ferroelectric orthorhombic hafnium oxide, interstitial oxygen next to a titanium-for-hafnium substitution, charge +1, spin 1/2, about C1 symmetry, nucleus: O with 3 Hf at 2.05 to 2.13 Å and 1 Ti at 2.70 Å, 2.52 Å from the atom with the most spin
functional: HSE06
remark: this charge is never the stable one; the electron may be partly the host's own
net p spin on the atom (in its PAW sphere): 0.020 electrons